Calculated properties

PBEsol on HSE06 geometries run on gallium arsenide, gallium-on-arsenic antisite defect, spin-3/2 center with charge +1 and near-Td symmetry (remark: the ground state is unsure) finished: total arsenic spin population = 1.30 electrons, total gallium spin population = 1.70 electrons
PBEsol on HSE06 geometries run on α-quartz SiO2 (space group P3221), As on Si's site next to a vacancy of Si, charge 0, spin 1/2, about C1 symmetry finished: total arsenic spin population = 0.00 electrons, total oxygen spin population = 0.99 electrons, total silicon spin population = 0.01 electrons